Simulation summary

Q: What does DFT-r2SCAN give for ordered K₀.₅Li₀.₅TaO₃ (R3, #146) (remark: doubtful: it includes the strain energy of another functional's geometry)?
A: The ΔE_mix vs. R3c LiTaO₃ and R3c KTaO₃ is 57.95 meV atom⁻¹.